r2SCAN run on C1 N1 Ti2 in No. 166 finished: lattice parameter a = 3.026 Å, cell length c = 14.88 Å
PBEsol run on Cu3Au-type MnPt3 (111), d_slab = 8.9 Å finished: largest local spin magnetic moment μ_spin = 3.904 Bohr magnetons
PBEsol run on Co1 Cu2 in No. 12 finished: magnetization M = 0.49 μB per atom
PBE run on As3 Li4 P1 Zn4 in No. 215 finished: electron effective mass = 0.06 m_0
revTPSS run on In1 N4 Sc2 Y1 (100) in No. 119, d_slab = 11.6 Å (remark: doubtful: it includes the strain energy of another functional's geometry) finished: surface energy σ = 1.05 J m-2
PBEsol run on ordered AlSe0.5S0.5, S-site As (As_{S}) in a sheet, 1 out of 8 finished: total magnetization of the cell = 1 Bohr magnetons, largest local spin magnetic moment μ_spin = 0.197 Bohr magnetons
LDA run on trigonal Te in P3121, (0001) surface, 15.9 Å film (remark: doubtful: it includes the strain energy of another functional's geometry) finished: surface energy σ = 0.46 J m-2
HSE06 run on WMoS2Se2 in P3m1, neutral Mo vacancy, 24-atom cell (remark: doubtful: the moment doesn't fit the electron count, so bands are partly filled on this k-mesh) finished: calculated electronic gap between occupied and empty levels = 0.000 eV, total magnetization of the cell = 1.484 Bohr magnetons, largest local spin magnetic moment μ_spin = 0.256 Bohr magnetons
RPBE run on TiO2, (100) film, about 9 Å thick, with Te for the outermost O finished: calculated band gap = 0.00 eV
r2SCAN+D3(BJ) run on Cl5 I1 Mg3 in No. 157, 2D sheet, number of layers: 2 finished: mean NN distance = 2.535 Å, thickness t measured between outermost atomic centres = 9.551 Å, average interlayer distance d = 6.347 Å
LDA run on 4H-zinc sulphide, neutral Zn-site vacancy (V_{Zn}) (site 2 of 2), in the sulfur-rich limit, using a cell of 32 atoms (remark: doubtful: it includes the strain energy of another functional's geometry) finished: defect formation energy = 2.37 eV
PBE0@PBE run on Br1 Cd1 I3 Sn1 in No. 8, 2D sheet, number of layers: 2 (remark: doubtful) finished: VBM depth below vacuum = 6.57 eV